Computed values

Mg2Te3O8 (C2/c) was studied in r2SCAN, where its phonon contribution to the Helmholtz free energy (T = 50 K) equals 67 meV per atom, its phonon contribution to the Helmholtz free energy (T = 100 K) equals 65 meV per atom, its phonon contribution to the Helmholtz free energy (T = 200 K) equals 55 meV per atom, its phonon contribution to the Helmholtz free energy (T = 298 K) equals 38 meV per atom, its phonon contribution to the Helmholtz free energy (T = 600 K) equals -50 meV per atom and its phonon contribution to the Helmholtz free energy (T = 1000 K) equals -223 meV per atom.
Ga2Te2Se (#9) was studied in r2SCAN, where its refractive index with the optical electric field at polar angle 68° from the z-axis and azimuthal angle 0° from the x-axis equals 2.793, its nb equals 2.866 and its refractive index with the optical electric field at polar angle 22° from the z-axis and azimuthal angle 180° from the x-axis equals 2.922.
SnSr2 (#62) was studied in HSE06+SOC, where its intrinsic Seebeck coefficient at room temperature with DOS scattering equals -688 uV/K, its intrinsic Seebeck coefficient at 600 K with DOS scattering equals -382 uV/K and its intrinsic Seebeck coefficient at 900 K with DOS scattering equals -261 uV/K.
Within r2SCAN+SOC, GaCuTeSe (#24) (remark: The undoped crystal's own electrons and holes change the coefficient by 10 μV/K or more up to 10¹⁸ per cm³ at 600 K and up to 10¹⁹ at 900 K, and the second set's often at heavier doping and lower temperature too. Those values, of which some even have their sign reversed, hang on the gap, and on giving electrons and holes the same relaxation time. r2SCAN usually makes a gap too narrow. HSE06 gives these bands a gap of 1.09 eV) is found to have an intrinsic carrier conc. (T = 300 K) of 3.1e+14 cm^-3, an intrinsic carrier conc. (T = 600 K) of 1.1e+17 cm^-3 and an intrinsic carrier conc. (T = 900 K) of 1.2e+18 cm^-3.
Within HSE06+SOC, conduction electrons in PtK2C2 (#164) is found to have a Seebeck coefficient S at T = 600 K and doping concentration 1e+18 cm⁻³ of -565 uV/K, a Seebeck coefficient S at T = 600 K and doping concentration 1e+19 cm⁻³ of -368 uV/K, a Seebeck coefficient S at T = 600 K and doping concentration 1e+20 cm⁻³ of -183 uV/K and a Seebeck coefficient S at T = 600 K and doping concentration 1e+21 cm⁻³ of -56 uV/K.
Within r2SCAN, Ga3Tb (#194) is found to have a free-carrier plasma frequency of 4.6 eV, a square root of the mean-square Fermi velocity of 0.79 ×10⁶ m/s, a density of states at the Fermi level for both spins of 0.24 per eV per atom, an EPC constant λ of 0.35, an electron–phonon transport coupling constant λtr of 0.36 and a phonon energy at 50% of the integrated transport EPC strength λtr of 15 meV.
Within r2SCAN+U, VSnO4 (#65) is found to have a r.m.s. amplitude of vibration of oxygen parallel to the a axis at 298 K of 0.072 Å, a u_rms(O) along b at 298 K of 0.075 Å and a root-mean-square displacement of oxygen along the c axis at 298 K of 0.064 Å.
CdIn2Se4 (I-42m) was studied in r2SCAN+rVV10, where its energy above hull (E_hull) equals 0.0 meV per atom, its atomization energy per atom equals 3.20 eV/atom and its density ρ equals 5.50 g/cm^3. Measurements on CdIn2Se4 (P-42m) find a density of 5.54 g/cm³ (direct experimental density, not x-ray).